Calculated properties

formula  space group  method  magnetization M [μB per atom]
Sc4NiAu3Pb4  P63mc  r2SCAN  0.00